First-principles data

Crystal  Space group  observed  Functional  Result
diindium trioxide  Fdd2  In2O3 (cubic, Ia-3): density = 7.18 g/cm³ (298 K)  PBE  density 7.213 g/cm3; unit-cell parameter b 15.14 angstrom; unit-cell edge length c 3.219 angstrom
CePbCuO₄  I4mm  -  r2SCAN  average DOS within approximately ±0.2 eV of the Fermi level 0.113 states/eV per atom